First-principles data

- amorphous oxide of Ga and Zn in the atomic ratio 1:2, O atom (bonded to 4 Zn; 2.90 Å from the defect) at an O vacancy holding two H (charge 0; as two H on metals; the missing O was bonded to 1 Ga and 3 Zn; nearest metals Zn at 2.0 Å, Ga at 2.2 Å, Zn at 2.3 Å, Zn at 2.3 Å and Ga at 3.3 Å): LAK on r2SCAN geometries (remark: such values missed their lab check; a learned potential made the glass) C_Q(¹⁷O) 2.30 MHz
- Bi atom inserted into amorphous Ta40W35Si25, relaxed from the largest voids, mean over sites: DFT (r2SCAN) (remark: not checked against measurements; a learned potential made the glass; the glass settled further at some sites) dissolution energy relative to bulk Bi 3.40 eV